## wurtzite AlN, Zn–Zn defect pair (Zn(Al)–Zn(Al)), charge +1, spin 3/2, about Cs symmetry, nucleus: Al with 4 N at 1.87 to 1.91 Å, 1.91 Å from the atom with the most spin, mean of 2 alike, the lower in isotropic coupling's size of 2 such
PBEsol on HSE06 geometries results
quadrupole coupling eQVzz/h of ²⁷Al: 4.06 MHz
net spin on the atom (in its Voronoi cell): 0.001 electrons

## ordered Hf₀.₅Zr₀.₅O₂ in #7, Al–Al defect pair (Al(Hf)–Al(Zr)), polar orthorhombic phase, Hf and Zr in alternate (001) planes, charge -1, spin 1/2, about C1 symmetry, nucleus: Al with 6 O at 1.85 to 1.99 Å, part of the defect, 1.99 Å from the atom with the most spin
r²SCAN on HSE06 geometries results
remark: this charge is never the stable one
quadrupole coupling eQVzz/h of ²⁷Al: -5.36 MHz
net spin on the atom (in its Voronoi cell): -0.009 electrons

## alpha-Al2O3 in R-3c, Y on Al's site next to Zn on Al's site, charge +2, spin 3/2, about C1 symmetry, nucleus: Al with 6 O at 1.83 to 2.00 Å, 1.91 Å from the atom with the most spin
r²SCAN on HSE06 geometries results
remark: the ground state is unsure
quadrupole coupling eQVzz/h of ²⁷Al: -2.78 MHz
net spin on the atom (in its Voronoi cell): -0.007 electrons

## antiferrodistortive SrTiO₃, Al–F defect pair (Al(Ti)–F(O)), charge +1, spin 1/2, on the O site with 4 Sr and 2 Ti at a mean 2.49 Å, about C1 symmetry, nucleus: Al with 5 O at 1.87 to 1.88 Å and 1 F at 2.00 Å, part of the defect, 1.87 Å from the atom with the most spin
r²SCAN on HSE06 geometries results
remark: some of the distortion may be the host's own
quadrupole coupling eQVzz/h of ²⁷Al: 6.95 MHz
net spin on the atom (in its Voronoi cell): -0.010 electrons